First-principles data

TaAu (101) surface in P4/mmm, tetragonal, 11.8-Å-thick slab by rMS-RPBEl => calculated E_gap 0.00 eV
NiCu2 in P-3m1, trigonal by HSE12s => calculated E_gap 0.00 eV
H8N2ClF in F-43m by DFT-PBEsol => calculated E_gap 5.53 eV
ScMnPb in P4/nmm, tetragonal by HISS => calculated E_gap 0.00 eV
Cd2ZnS2Te (11-20) surface in P3m1, trigonal, 6.2-Å-thick slab by r2SCAN+D3(BJ) => calculated E_gap 2.00 eV
MgCu4P2, thin film exposing the (001) face, slab thickness of about 9 Å, surface indexed in the ordered cell by DFT-PBEsol => calculated E_gap 0.00 eV
Mn2Fe2NiPd2 in I4mm, tetragonal by DFT-PBEsol => calculated E_gap 0.00 eV
LaZnSi (11-20) surface in P-6m2, hexagonal, 23.0-Å-thick slab by DFT-HSE06 => calculated E_gap 0.00 eV
La2PtCuGe4 (010) surface in Amm2, orthorhombic, 6.5-Å-thick slab by DFT-PBEsol => calculated E_gap 0.00 eV
La5AgZn4, (110) film, about 8 Å thick, with Cu for the outermost Ag by DFT-HSE06 => calculated E_gap 0.00 eV
CuAlSeTe (010) surface in Cc, monoclinic, 16.3-Å-thick slab by DFT-HSE06 => calculated E_gap 2.15 eV
Mn3N2 in R-3c by DFT-PBEsol => calculated E_gap 0.00 eV